First-principles data

1. encounter complex in the gas-phase protolytic reaction of SiF(OCH3)3 with HF yielding SiF2(OCH3)2 and CH3OH, singlet: PW6B95-D3(BJ)//ωB97X-D3(BJ) (remark: not checked against measurements) enthalpy at 298 K relative to the separated reactants -31.8 kJ/mol
2. RuO2 (space group P42/mnm), He migration by the interstitial mechanism: r2SCAN+rVV10 on rescaled r2SCAN geometries (remark: not checked against measurements; run without spin, though r2SCAN would give the crystal moments) migration barrier for diffusion along [001] (without zero-point energy) 0.09 eV, migration barrier for diffusion along [001] (with zero-point energy from r2SCAN) 0.08 eV
3. hydroxylated α-cristobalite SiO2(101) (single silanols, 4.9 OH/nm²), reaction O-Ta(NMe2)2(OH)2* + H2O → O-Ta(NMe2)(OH)3* + HNMe2 (co-reactant's ligand exchange; following O-H* + Ta(NMe2)5 → O-Ta(NMe2)4* + HNMe2 and then O-Ta(NMe2)4* + H2O → O-Ta(NMe2)3(OH)* + HNMe2 and then O-Ta(NMe2)3(OH)* + H2O → O-Ta(NMe2)2(OH)2* + HNMe2; the grafted Ta is bonded to one O and one OH of the surface), 1.63 nm² cell: HSE06-D3(BJ)//r2SCAN+rVV10 with a ωB97M-V cluster correction (remark: not checked against measurements) adsorption energy before reaction (negative if bound) -0.72 eV, reaction energy (from the separated reactants to the separated products) -0.09 eV, reaction energy (from the separated reactants to the adsorbed products, before desorption) -1.47 eV, desorption energy of the gaseous product 1.38 eV
4. amorphous In-Ga-Zn oxide (In:Ga:Zn = 2:1:1), O atom (bonded to 1 In, 1 Ga and 2 Zn; 2.83 Å from the defect) at an O vacancy holding one H (charge +1; as H on metal; the missing O was bonded to 3 In and 1 Zn; nearest metals In at 2.0 Å, Zn at 2.0 Å, In at 2.3 Å, In at 2.4 Å and Ga at 3.2 Å): r²SCAN (remark: such values missed their lab check; a learned potential made the glass) quadrupole coupling C_Q of ¹⁷O 4.05 MHz, field-gradient asymmetry η 0.59
5. B replacing Si at the coincidence-lattice interface between Si-terminated NiSi2(111) and Ta-terminated TaN(0001) in the WC structure, substituting for Si 1.0 Å from the interface plane, one solute atom per 0.88 nm², matched at 7:12 surface cells, rotated by 10.9°, TaN strained by -1% and -1%: r²SCAN (remark: not checked against measurements; an idealized interface, with no sites tried inside the TaN) segregation energy from a substitutional site in bulk NiSi2 (negative if bound) -0.39 eV
6. orthorhombic rhodium silicide (space group #62), free-standing (001) slab, 1.91 nm thick,, 24 atomic layers, both faces Si-terminated and cut 0.93 Å above the next Rh layer: PBEsol on rescaled r2SCAN geometries (remark: not checked against measurements) excess energy over the bulk crystal (0 K) 0.210 eV/atom, excess energy per nominal surface area (0 K) 2.37 J/m²
7. alpha-alumina, Li incorporated on the Al sublattice, charge -1, spin 1/2, about C1 symmetry, nucleus: O with 3 Al at 1.80 to 1.86 Å and 1 Li at 2.23 Å, 2.69 Å from the atom with the most spin: r2SCAN on HSE06 geometries (remark: in a test radical the isotropic part was over 25% off the all-electron value) isotropic ¹⁷O hyperfine coupling a -4.81 MHz, axial ¹⁷O hyperfine coupling b (A∥ = a + 2b) -5.85 MHz
8. Si36F8O68 model of FSG (SiOF) containing 7 atom % F, reaction Si-F + H2S → Si-SH + HF of one molecule with one Si-F bond, at one 1.58 Å bond picked as typical, with the attacked Si bonded to F at 1.58, O at 1.60, O at 1.60 and O at 1.62 Å, and the leaving F to 1 Si, in the product: r2SCAN+rVV10 (remark: the glass is a bond-switching model) distance from the attacked Si to the molecule's S 2.10 Å
9. ordered Hf0.5Zr0.5O2 (space group #7), Ag incorporated on the Hf sublattice, polar orthorhombic phase, Hf and Zr in alternate (001) planes, charge -2, spin 1/2, about C1 symmetry, nucleus: Zr with 7 O at 2.05 to 2.24 Å, 3.44 Å from the atom with the most spin: PBEsol on HSE06 geometries (remark: hardly checked against measurements for such a metal; the isotropic part is numerically unsure by about 3 MHz; the isotropic part lacks core polarization) isotropic ⁹¹Zr hyperfine coupling a 3.28 MHz
10. gas-phase ion-pair formation e⁻ + HfCp(OH)2 → Hf(OH)2⁺ + Cp⁻ + e⁻: CCSD(T)//ωB97X-D3(BJ) (remark: not checked against measurements) thermochemical threshold energy at 0 K 9.04 eV
11. non-crystalline Si3N4 with surface concentrations [NH2] = 4.3 nm⁻² and [NH] = 4.3 nm⁻², etch step (*N)Si(OH)3 + H2O(g) + H2O(g) → *NH + H2O(g) + Si(OH)4(g) (H2O breaking the last Si-N back bond, with a second H2O as the proton's relay; once the site has reacted with 2 H2O), at the Si that starts bonded to O at 1.62, O at 1.64, O at 1.64 and N at 1.75 Å, whose 1.75 Å bond breaks, 1.16 nm² cell: HSE06-D3(BJ)//r2SCAN+rVV10 (remark: its edge-sharing tetrahedra may be unusually reactive; one patch of a glass that a learned potential made; one site of one small amorphous model; the surface is metastable, as it has a lower form) computed gap of the thin slab with its surface states (after the step, with any gaseous product gone) 4.46 eV, highest occupied level of the slab (after the step, with any gaseous product gone, relative to vacuum) -5.30 eV, lowest unoccupied level of the slab (after the step, with any gaseous product gone, relative to vacuum) -0.84 eV
12. Ni-for-Al substitution at the Σ7 (321)[-111] STGB of CsCl-type RuAl, substituting for Al 2.8 Å from the boundary plane, one solute atom per 1.00 nm²: r²SCAN (remark: not checked against measurements) segregation energy from a substitutional site in bulk RuAl (negative if bound) -0.03 eV
13. molybdenite (molybdenum disulfide) (space group #194), C incorporated on the S sublattice neighboring W incorporated on the Mo sublattice, 2H polytype, at the measured lattice, charge 0, Cs symmetry, local vibrational mode: the highest of 3, mainly a stretch of W-C: r²SCAN isotope shift of the harmonic wavenumber (¹³C in place of ¹²C at the defect's C) -24.2 cm-1
14. 4H-silicon carbide, Ru interstitial defect, net spin 1 μB at charge -1 and 0 μB at charge -2: r²SCAN mass-weighted displacement ΔQ between the charge states (-1/-2) 2.95 amu^½ Å, largest displacement of an atom between the charge states (-1/-2) 0.33 Å
15. unmodified aluminum (111), ordered monolayer of the thiol C6HF5S (R-SH → RS* + ½ H2, R = pentafluorophenyl): BEEF-vdW on rev-vdW-DF2 geometries (remark: not checked against measurements; a thicker slab binds a little more weakly; a small difference, which magnifies errors) reaction energy per added molecule (on going from 2.90 to 3.63 per nm², negative if favourable) -1.0 eV, reaction energy per added molecule (on going from 3.63 to 4.15 per nm², negative if favourable) -0.3 eV
16. gaseous SbMe2(NHtBu), name: (tert-butylamido)dimethylantimony: PBE0-D3(BJ)//ωB97X-D3(BJ) (remark: not checked against measurements) vertical ionization energy 7.97 eV, adiabatic ionization energy 7.21 eV
17. SiH3(NMe2) adsorbed on AlN(0001), with OH on three in four of the top Al atoms and H2O on the rest, coverage 1.00 per nm², reacted: SiC2H10N (with H from the surface, unbound): HSE06-D3//r2SCAN+rVV10 (remark: not checked against measurements; the slab has an unscreened polarization field; the surface is metastable, as it has a lower form; other products may be lower) reactive adsorption energy from the gas (negative if exothermic) -0.62 eV
18. Co(acac)2 + SiCl4 → Co(acac)Cl + SiCl3OC(CH3)(CHC(CH3)(O)) (gas phase), acac: acetylacetonate: transition-state theory with Eckart tunneling on PW6B95-D3(BJ)//ωB97X-D3(BJ) (remark: not checked against measurements) log10 of the rate constant in cm³ molecule⁻¹ s⁻¹ (100 °C, high-pressure limit) -19.3, log10 of the rate constant in cm³ molecule⁻¹ s⁻¹ (200 °C, high-pressure limit) -18.4, log10 of the rate constant in cm³ molecule⁻¹ s⁻¹ (300 °C, high-pressure limit) -17.8, log10 of the rate constant in cm³ molecule⁻¹ s⁻¹ (400 °C, high-pressure limit) -17.3
19. rhombohedral lanthanum aluminate, N incorporated on the O sublattice, net spin 1 μB at charge +2 and 2 μB at charge +1, in a metastable form at charge +1: HSE06 (remark: one charge is never the lowest (negative U); a lower electronic state was found; from an extrapolated curve; such barriers missed their lab check, and real ones can be far lower) classical capture barrier from the configuration-coordinate curves (electron capture at charge +2) 0.06 eV, Marcus capture barrier (electron capture at charge +2) 0.07 eV, Marcus capture barrier (hole capture at charge +1) 1.75 eV
20. *N2O → *NO + *N on Ru(0001) predosed with oxygen to 9.8 atoms nm⁻², 1.02 nm² cell: harmonic transition-state theory on rev-vdW-DF2 (remark: this method missed its lab check on clean surfaces' barriers; the barrier may be too high, as the path starts above the reactants' lowest state) log10 of the forward rate constant in s⁻¹ (200 °C) 3.3, log10 of the forward rate constant in s⁻¹ (300 °C) 4.9, log10 of the forward rate constant in s⁻¹ (400 °C) 6.0, log10 of the backward rate constant in s⁻¹ (300 °C, per site at unit coverages) -2.6, log10 of the reaction probability per collision from the gas (300 °C, if the layer doesn't block it) -4.7
21. Ir(111) (clean surface), N atom (bonded to 2 C and Ta) of intact adsorbed Ta(NtBu)(NEt2)3, coverage 0.63 per nm²: r2SCAN ΔSCF on r2SCAN+rVV10 geometries (remark: not checked against measurements) core-level N 1s binding-energy shift (relative to N bonded to 2 C and Ta in gaseous Ta(NtBu)(NEt2)3, after adding the adsorbate-free surface's work function) 0.50 eV, initial-state part of the N 1s shift (relative to N bonded to 2 C and Ta in gaseous Ta(NtBu)(NEt2)3, after adding the adsorbate-free surface's work function) 2.17 eV, final-state (screening) part of the N 1s shift (relative to N bonded to 2 C and Ta in gaseous Ta(NtBu)(NEt2)3, after adding the adsorbate-free surface's work function) -1.67 eV
22. hexagonal tantalum diboride (space group #191), F interstitial defect, under 1 bar of F2, if no compound forms: PBEsol on rescaled r2SCAN geometries (remark: not checked against measurements; the real crystal is probably full of vacancies, unlike this ideal one) log10 of the solubility in F atoms per host atom (100 °C) -52.5, log10 of the solubility in F atoms per host atom (400 °C) -31.1, log10 of the solubility in F atoms per host atom (800 °C) -21.2
23. wurtzite ZnO (space group P63mc), Cu on Zn's site next to S on O's site, charge 0, spin 1/2, about Cs symmetry, nucleus: Cu with 3 O at 1.91 to 2.12 Å and 1 S at 2.22 Å, part of the defect and with the most spin: DD-PBE0 on HSE06 geometries (remark: transition-metal guests' couplings missed their lab check; much of the isotropic part may be the PAW potential's error; the orbital term is left out, and may be large) isotropic ⁶³Cu hyperfine coupling a -194 MHz
24. clean MgO(100), reaction Mg* + 2 HCl(g) + DME(g) → Mg vacancy holding 2 H + MgCl2(DME)(g) (DME = 1,2-dimethoxyethane) at a top Mg atom (originally bonded to 5 O), 1.41 nm² cell: r2SCAN+rVV10 (remark: not checked against measurements) overall reaction energy per atom removed -0.84 eV
25. a single Fe adatom on monolayer MoSe2: rev-vdW-DF2 (remark: the same calculation in r2SCAN+rVV10 missed its lab check on barriers; the program warned about an electronic state; assumes that the spin changes freely along the path) hopping diffusion barrier in the easiest direction 0.877 eV
26. anatase TiO2 (space group I41/amd), Mg on Ti's site, net spin 2 μB at charge +2 and 1 μB at charge +1: r²SCAN (remark: the same atoms are lower as another defect; one charge would lose its carrier to a band; the host itself traps this carrier about as well; this method missed its lab check) transition level above valence band (+2/+1) -0.05 eV, transition level below conduction band (+2/+1) 2.57 eV
27. SiMe3(NHSiMe3) adsorbed on a free monolayer of WS2, coverage 0.72 per nm², intact: HSE06-D3//r2SCAN+rVV10 (remark: not checked against measurements) adsorption energy (negative if bound) -0.89 eV
28. N-terminated ε-TaN(10-11) with Zr in place of one N atom 4.8 Å below the surface, Zr relaxes off the site: r2SCAN+rVV10 on rescaled rev-vdW-DF2 geometries (remark: the same calculation in rev-vdW-DF2 missed its lab check on pure metals; metastable, as a structure with a displaced host atom lies over 1 eV lower) substitution energy (Zr taken from solid Zr, N returned to gaseous NH3 minus 3/2 H2) 11.24 eV
29. the aqueous cleavage of the Si-N bond of Si(NHSiH3)2(NH2)-NH2 (a cluster model of silicon nitride) by F⁻ with NH4⁺, 3 further explicit waters, etchant at 1 mol/L, its parts already together, an alternative to the lowest path found, associative path: ωB97M-V/C-PCM//B3LYP-D4 (remark: this method missed its lab check; ωB97M-V's Si-N barriers are far below those from measured etch rates) Gibbs energy barrier at 25 °C (largest rise from the reactants or any minimum reached first) 54.6 kJ/mol
30. OH/H-terminated Si0.5Ge0.5(100) (OH on Si and H on Ge of each dimer, alternating sides along the row), Cl atom (bonded to Al; one of 3 alike) of intact adsorbed AlCl3, coverage 0.82 per nm²: HSE06 ΔSCF on r2SCAN+rVV10 geometries (remark: not checked against measurements; one random arrangement of the alloy) core-level Cl 2p3/2 binding-energy shift (relative to Cl bonded to Al in gaseous AlCl3) -2.61 eV
31. cubic trinickel aluminide (space group #221), random substitution of nickel by aluminum, 5.8 per 100 lattice sites, or 8% of the Ni sites, begun with parallel moments: PBEsol root-mean-square displacement of the atoms from their lattice sites 0.10 Å, largest principal strain against the perfect crystal at equal volume (in any cell, uncertain by up to 2 points) 1.1 %
32. the reaction Al(N(CH3)2)(Cp)* → Al(N(CH3)2)* + (Cp)* on Al/Cu-terminated η2-CuAl(001) (axes b < c < a): optB88-vdW//rev-vdW-DF2 (remark: the same calculation in rev-vdW-DF2 missed its lab check) activation barrier from the adsorbed reactant 0.53 eV